{"formula": "CH3CH(CH3)OH* dissociation to CH3CH(CH2)OH* + H* on CH3/Ru(0001) with 5.9 CH3 species/nm²", "case": "1.02 nm² cell", "xc": "rev-vdW-DF2", "remark": "this method missed its lab check on clean surfaces' barriers", "Ea from the adsorbed reactant [eV]": 0.88, "transition-state destabilisation relative to the clean surface, both energies referenced to the gas (positive = less stable) [eV]": 0.60}
{"formula": "F-decorated V_N near the interface between Si3N4 and the polar GaN surfaces", "case": "3.9 Å into the GaN from interface 1, the Ga face, (0001), of GaN against Si3N4", "xc": "hybrid DFT (HSE06)", "remark": "one site in one model; not checked against measurements", "energy required to remove the F atom to a free neutral atom at fixed defect charge +2 [eV]": 6.20, "energy required to remove the F atom to a free neutral atom at fixed defect charge +1 [eV]": 3.95, "energy required to remove the F atom to a free neutral atom at fixed defect charge 0 [eV]": 4.38, "E_bind(F) (relative to the isolated atom, εF at the VBM of GaN, positive if exothermic) [eV]": 5.68, "energy released on binding a free F atom with the Fermi level in the middle of the GaN band gap [eV]": 5.01, "F removal energy referenced to the free atom at EF = Ev + Eg of GaN (positive if bound) [eV]": 4.27}
{"formula": "amorphous In-Ga-Zn oxide (In:Ga:Zn = 1:2:1)", "case": "O atom (bonded to 3 Ga at 1.80 to 1.94 Å), defect-free, quenched sample 6", "xc": "DFT (r2SCAN)", "remark": "such values missed their lab check; a learned potential made the glass", "¹⁷O quadrupole coupling C_Q (eQV_zz/h) [MHz]": 5.08, "quadrupolar asymmetry parameter ηQ": 0.69}
{"formula": "α-cristobalite SiO2(101) terminated by 4.9 non-geminal single silanol groups per nm²", "case": "reaction O-Ru(C5H5)* + O3 → O-Ru(C5H5O3)* (oxidant's insertion; following O-H* + RuCp2 → O-Ru(C5H5)* + CpH; the grafted Ru is bonded to one O and one OH of the surface), 1.63 nm² cell", "xc": "r²SCAN+rVV10", "remark": "not checked against measurements; the surface has already gained unpaired spins", "precursor-state adsorption energy before reaction (negative = bound) [eV]": -1.19}
{"formula": "Si3H8* + F* ⟶ SiH3SiH2SiH2* + HF* over the Si-terminated C54-phase TiSi2(111) slab precovered with 13.2 F atoms per nm²", "case": "1.36 nm² cell", "xc": "RPBE//rev-vdW-DF2", "remark": "the surface itself rearranges; the layer rearranges into a lower form than its reference; it may split as it lands; the layer has a lower arrangement that the search missed; the barrier may be too high, as the path starts above the reactants' lowest state; the search may have missed a lower arrangement of the layer; may include a further rebuilding of the surface; the layer is metastable", "activation energy Ea (reference: reactants adsorbed separately) [eV]": 2.76}
{"formula": "Sn at the Σ11 (113)[1-10] symmetric tilt grain boundary in fcc Rh", "case": "substituting for Rh, 1.19 solute atoms per nm²", "xc": "LAK + Landauer transport", "remark": "the same calculation in r2SCAN missed its lab check on pure metals' clean boundaries; may not be converged", "change in specific resistance relative to the clean grain boundary [fΩ m²]": 0.073, "RA product [fΩ m²]": 0.259, "average probability of electron reflection [%]": 38.1, "Landauer conductance per unit cross-sectional area [×10¹⁵ S/m²]": 1.470}
{"formula": "Si0.5Ge0.5(100)-(2×1), with one H on each dimer atom, after adsorbing 19.6 O per nm²", "case": "1.23 nm² cell", "xc": "HSE06//r²SCAN+rVV10", "remark": "a rebuilt layer, which a real surface needn't reach; one random arrangement of the alloy; r2SCAN+rVV10 missed its lab check on level shifts", "lowest unoccupied state in the upper half of the slab, referenced to the vacuum level [eV]": -3.91}
{"formula": "antipolar orthorhombic (Pbca) HfO2 with Gd on 6.25% of the cation sites and compensating vacancies on 1.56% of the O sites", "case": "clamped to the polar phase's (111) plane at -1% biaxial strain, in its own lowest orientation, one quasi-random Hf30Gd2O63 cell", "xc": "DFT-PBEsol", "remark": "not checked against measurements", "smallest of the three pseudocubic lattice parameters [Å]": 5.020, "pseudocubic lattice parameter bpc, with apc ≤ bpc ≤ cpc [Å]": 5.056, "longest pseudocubic lattice parameter [Å]": 5.207}
{"formula": "NbB2", "sg": "#191", "case": "Re_i", "xc": "PBEsol on r²SCAN geometries", "remark": "not checked against measurements; it pushes an atom of B off its site", "solution energy of Re relative to bulk Re [eV]": 8.94}
{"formula": "cubic Y2O3", "sg": "Ia-3", "case": "Co on Y's site, charge +2, spin 3, on the Y site with 6 O at a mean 2.28 Å, about C1 symmetry, nucleus: O with 1 Co at 1.83 Å and 3 Y at 2.40 to 2.46 Å, 1.83 Å from the atom with the most spin", "xc": "hybrid DFT (HSE06)", "remark": "a lower, rearranged state exists", "PAW-sphere p spin population of the atom [electrons]": 0.315}
{"formula": "substrate-free film of 7 cation layers cut parallel to (0001) from a wurtzite-type AlN crystal (P63mc)", "case": "2×2 cell, with 3 × (OH⁻ added on the positive face and H⁺ added on the negative face), doped with 1 La for Al per 33 Å² cell, dopants in the middle layers", "xc": "LDA on r²SCAN+rVV10 geometries", "remark": "not checked against measurements", "solution energy (taking up rock-salt LaN and giving off wurtzite AlN) [eV per La]": 3.269}
{"formula": "bilayer of GaSe-type Ga2SeTe (Se-Ga-Ga-Te from the bottom) on GaSe-type Ga2SeTe (Te-Ga-Ga-Se from the bottom) midway between AbbA BccB and AbbA CaaC stacking", "case": "sites lettered from the bottom, anions in capitals", "xc": "HSE06-D3(BJ) on r²SCAN+rVV10 geometries", "remark": "not checked against measurements; sensitive to the layer spacing, which this method didn't relax", "sliding energy measured from the AbbA BccB registry [meV per unit cell]": 26.57}